Simulation summary

Within PBEsol+D3, Cs₃H₂F (space group I4/mmm) is found to have a formation energy of -1.05 eV per atom. Rh₄Ga₃Ge (space group R3) was studied in LDA (remark: doubtful: it includes the strain energy of another functional's geometry), where its formation energy equals -0.62 eV per atom. Within PET-OMat-S (machine-learned potential), Zr₂AuAl₃ (space group R3̄m) is found to have a formation energy of -0.63 eV per atom. Within r2SCAN, Sc₂InSbO₆ (space group R3) is found to have a formation energy of -2.64 eV per atom. RuCo4 (space group I4/m) was studied in PBEsol, where its formation energy equals 0.11 eV per atom. OsSe₂Br₁₂ (space group C2/m) was studied in r2SCAN+rVV10, where its formation energy equals -0.43 eV per atom. In₂Si₂O₇ (space group P2₁/c) was studied in HSE06 (remark: doubtful: it includes the strain energy of another functional's geometry), where its formation energy equals -2.40 eV per atom. Within LDA, CuBiO2 (space group Immm) (remark: doubtful: it includes the strain energy of another functional's geometry) is found to have a formation energy of -1.04 eV per atom.